First-principles data

When the gas-phase ligand exchange PtF6 + SiH2Cl2 → PtClF5 + SiH2ClF is calculated with ωB97X-D3(BJ), the transition-state entropy at 298 K and 1 bar (relative to the separated reactants, triplet path, step 2 of 2) is -126.2 J/(mol K) and the zero-point contribution to the transition-state enthalpy (relative to the separated reactants, triplet path, step 2 of 2) is -0.5 kJ/mol.

We ran ωB97X-D3(BJ) on the gas-phase protolysis PtH(CH3)(cod) + H2 → PtH2(cod) + CH4 (cod: 1,5-cyclooctadiene) and found that its transition-state entropy at 298 K and 1 bar (relative to the separated reactants, singlet path, step 1 of 2) is -130.2 J/(mol K) and its zero-point contribution to the transition-state enthalpy (relative to the separated reactants, singlet path, step 1 of 2) is 13.9 kJ/mol.